Computed values

## NbSn2Te6 [C2/m, #12]
LDA results
density of states within about 0.2 eV of the Fermi level: 0.729 states/eV per atom